Computed values

Q: What does HSE06+D3(BJ) give for a Sb-on-Te substitution (next to 1 Hg and 3 Zn) in HgZnSTe in P2 (site fraction 1/6) (remark: doubtful: it includes the strain energy of another functional's geometry)?
A: The energy of substitution is 1.72 eV.

Task: estimate the r2SCAN+D3(BJ) result for a Hf-on-Zr substitution in Mg<sub>3</sub>Zr<sub>2</sub> in R-3m (site fraction 1/14).
Answer: energy of substitution 0.00 eV

Task: estimate the SevenNet-0 (machine-learned potential) result for a Mg-on-Te substitution (4-fold site) in Ga<sub>2</sub>Te<sub>5</sub> in I4/m (site fraction 1/40).
Answer: energy of substitution -1.13 eV

Q: What does hybrid DFT (HSE06) give for an In-on-Sb substitution in Hf<sub>2</sub>Ti<sub>2</sub>BiSb in I4mm (site fraction 1/5) (remark: doubtful: it includes the strain energy of another functional's geometry)?
A: The energy of substitution is 1.44 eV.

Q: What does PET-OMAD-S (machine-learned potential) give for Zr substituting for Ti in TiCu2Al in Fm-3m (1 in 8)?
A: The energy of substitution is -0.11 eV.

Q: What does DFT (r2SCAN) give for an Ag-on-Pd substitution in Au<sub>2</sub>PdSn in I-4m2 (site fraction 1/8)?
A: The energy of substitution is 0.57 eV.

Task: estimate the HSE06+D3(BJ) result for a Sb-on-Te substitution (6-fold site) in Bi2Te3-type In<sub>2</sub>Te<sub>3</sub> (site fraction 1/21).
Answer: energy of substitution 0.95 eV

Q: What does DFT (PBEsol) give for an O-on-N substitution (site 5 of 5) in In<sub>4</sub>GaN<sub>5</sub> in R3m (site fraction 1/15)?
A: The energy of substitution is -2.30 eV.

Q: What does hybrid DFT (HSE06) give for a Zn-on-Li substitution in layered LiNbO<sub>2</sub> (site fraction 1/8) (remark: doubtful: it includes the strain energy of another functional's geometry)?
A: The energy of substitution is 4.88 eV.

Q: What does MACE-MPA-0 (machine-learned potential) give for a Pb-on-Sb substitution in Ba<sub>6</sub>PtSb<sub>2</sub> in P31m (site fraction 1/6)?
A: The energy of substitution is 1.11 eV.

Task: estimate the hybrid DFT (HSE06) result for Ga substituting for Hg in HgPo in P3121 (1 in 12).
Answer: energy of substitution 0.46 eV

Q: What does DFT (r2SCAN) give for an In-on-Ga substitution (4-fold site) in Ga<sub>4</sub>AlN<sub>3</sub>P<sub>2</sub> in C2 (site fraction 1/12)?
A: The energy of substitution is 0.99 eV.

Q: What does DFT (r2SCAN) give for a Cr-on-Si substitution in wurtzite-stannite Cu<sub>2</sub>ZnSiSe<sub>4</sub> (site fraction 1/4)?
A: The energy of substitution is 0.18 eV.

Task: estimate the hybrid DFT (HSE06) result for a Ta-on-Ti substitution in TiZn in P4/mmm (site fraction 1/16).
Answer: energy of substitution 0.29 eV

Q: What does hybrid DFT (HSE06) give for C substituting for O (next to 4 Y) in Y2Mo2O7 in I41/amd (1 in 28) (remark: doubtful: it includes the strain energy of another functional's geometry)?
A: The energy of substitution is 8.97 eV.

Task: estimate the DFT (r2SCAN) result for a Sb-on-Te substitution in Ga<sub>2</sub>S<sub>2</sub>Te in I4<sub>1</sub>md (site fraction 1/8).
Answer: energy of substitution 1.26 eV